DFT results

crystal & space group & method & min. NN distance for In [Å] \\
\hline
AlInSb$_{2}$ & Cm & DFT-PBEsol & 2.789 \\
monoclinic indium monoselenide & - & PBE+D3(BJ) & 2.688 \\
indium monosulfide (InS) & C2/m & PBE+D3(BJ) & 2.553 \\